First-principles data

- ZnMg5O6 in P31m, P = 10 GPa: GGA-PBEsol volume change -12.16 %
- Co2Ni2SiGe in P-6m2, at 8 GPa: GGA-PBE volume change -3.614 %
- TiHfSr2O6 in P4/mmm, P = 8 GPa: GGA-PBEsol volume change -3.996 %
- Sn4AuPd6Ag in P-3m1, P = 3 GPa: GGA-PBE volume change -2.326 %
- ZnMgTe2 in R3m, P = 1.5 GPa: GGA-PBEsol volume change -3.386 %
- zircon-type lutetium(III) phosphate in I41/amd, P = 10 GPa: GGA-PBEsol volume change -5.426 %
- InCu3O2 in R-3m, at 2.5 GPa: GGA-PBEsol volume change -3.865 %
- AlBP2 in P-3m1, P = 8 GPa: PBE+D3(BJ) volume change -11.83 %